ordered InSe<sub>0.5</sub>S<sub>0.5</sub> [Pmn2<sub>1</sub>] was studied in r2SCAN+rVV10, where its bulk elastic modulus equals 33 GPa.
Within r2SCAN, BHf<sub>3</sub>N<sub>2</sub> [P-3m1] is found to have a volumetric mass density of 12.80 g/cm³, an energy relative to the most stable decomposition products of 69 meV/atom, a cohesive energy of 7.32 eV per atom and an electronic DOS g(E<sub>F</sub>) of 0.19 per eV per atom.
Within RPBE, the (010) face of GaGeTi [Cmcm] (remark: on (010), O next to Ti, H to Ge and Ti) is found to have a RPBE activation energy for H<sub>2</sub>O dissociation from the gas phase of 0.85 eV, an activation barrier E<sub>a</sub> for H<sub>2</sub>O(ads) dissociation calculated with the RPBE functional of 1.10 eV and a RPBE energy of the H<sub>2</sub>O dissociation transition state relative to the gas-phase molecule and clean surface of 0.85 eV.
Within r2SCAN, B<sub>2</sub>La<sub>3</sub>N<sub>3</sub>Ni<sub>2</sub> [I4/mmm] is found to have a direction-averaged CLTE at 300 K (full QHA with r2SCAN) of 10.5 ppm/K and a percentage of the positive CTE contribution offset by negative-Grüneisen modes at 300 K (r2SCAN) of 0.00 %.
Ba on Tm's site in Tm2S3 [P21/m] was studied in the study of a defect (r2SCAN, against HSE06's band edges, with one trapped carrier's self-interaction removed), where its defect formation enthalpy at mid-gap E<sub>F</sub> under the growth conditions most favourable to the defect equals 1.15 eV.
vacancy-ordered double perovskite Br<sub>6</sub>Cs<sub>2</sub>Sn was studied in derived from HSE06, and from the study of doping limits (r2SCAN, against HSE06's band edges), where its energy span from the hole-doping limit to the electron-doping limit equals 2.82 eV.
The (110) face of Al<sub>4</sub>HoTi<sub>2</sub> [I4/mmm] was studied in r2SCAN, where its E<sub>ad</sub> of H using r²SCAN equals -0.84 eV, its r2SCAN-calculated adsorption energy E<sub>ads</sub> for OH equals -2.284 eV and its difference in adsorption energy (H minus OH) at the r2SCAN level equals 1.44 eV.
Within r2SCAN, α-Dy (nonmagnetic calculation) is found to have a volumetric mass density of 8.44 g/cm³ and an electronic DOS g(E<sub>F</sub>) of 1.618 per eV per atom. Measurements on Dy (hcp, P63/mmc) find a density of 8.55 g/cm³ (298 K).
layered perovskite F<sub>4</sub>MnRb<sub>2</sub> (start: HSE06) was studied in DFT (HSE06), where its HSE06 band gap before the G0W0 quasiparticle correction equals 4.95 eV.
Lu2CH2 [P-3m1] was studied in r2SCAN, where its volumetric mass density equals 9.69 g/cm³, its energy relative to the most stable decomposition products equals -42 meV/atom, its cohesive energy equals 4.91 eV per atom and its electronic DOS g(E<sub>F</sub>) equals 0.08 per eV per atom.
orthorhombic perovskite KNbO<sub>3</sub> was studied in HSE06, where its computed E<sub>g</sub> (direct) equals 4.36 eV.
Within band alignment (HSE06, as a correction to r2SCAN), the (010) face of O<sub>4</sub>STe [Cc] is found to have a HSE06 electron injection barrier from cubic SiC of 0.75 eV, a HSE06 valence band offset (hole barrier) from cubic SiC of 1.32 eV and a lower of the HSE06 electron and hole injection barriers from cubic SiC at the lowest-energy surface of 0.75 eV.